Calculated properties

## La2S3 [Pnma]
GW (G₀W₀@r2SCAN) results
computed minimum direct energy gap: 2.06 eV
VBM quasiparticle weight Z: 0.77
Z factor at the conduction band edge: 0.80
bandgap calculated with spin–orbit coupling (SOC): 2.03 eV
computed SOC-corrected minimum direct gap: 2.03 eV
experiment: La2S3 (phase not stated): band gap = 2.91 eV; La2S3 (γ, Th3P4-defect structure, I-43d): optical gap = 2.8 eV